Computed values

formula; space group; theory; VB spin splitting [meV]; valence-band spin-splitting coefficient α [eV Å]; spin splitting of the conduction band [meV]; k-linear conduction-band spin-splitting coefficient [eV Å]
C3H3NOS2; P21/c; r²SCAN + spin-orbit coupling; 0.00; 0.00; 0.00; 0.00
NaCaHgSb; No. 216; r²SCAN + spin-orbit coupling; 0.00; 0.31; 0.00; 0.23
Fr₂NaInCl₆; No. 225; r²SCAN + spin-orbit coupling; 0.00; 0.00; 0.00; 0.00
Na₄Sr₃As₄; No. 71; r²SCAN + spin-orbit coupling; 0.00; 0.00; 0.00; 0.00